{"compound": "a-InGaZnO4", "system": "O atom (bonded to 1 In and 2 Zn; 3.06 Å from the defect) at an O vacancy (charge 0; the missing O was bonded to 3 In and 1 Ga; nearest metals In at 1.5 Å, In at 2.1 Å, Ga at 2.5 Å, In at 2.8 Å and Ga at 3.5 Å)", "method": "r²SCAN", "remark": "not checked against measurements; a learned potential made the glass; with the core hole its sign may differ", "ΔEB(O 1s, initial state) with respect to the pristine-film O average [eV]": -0.50, "initial-state O 1s core-level binding energy shift relative to the same atom in the defect-free structure [eV]": 0.22}